Simulation summary

Within r²SCAN+rVV10, a surface Rh atom (bonded to 9 Rh, and to N and Hf of the adsorbate; 0.2 Å above the adsorbate-free surface's top heavy atom; one of 3 alike) beside intact adsorbed Hf(NMe2)4 on clean Rh(111) surface (1.01 nm⁻² coverage) is found to have a Rh-Rh bond length (min) of 2.65 Å, a longest Rh–Rh bond length of 2.83 Å, a substrate–adsorbate bond distance d(Rh–N) of 2.17 Å and a substrate–adsorbate bond distance d(Rh–Hf) of 2.82 Å.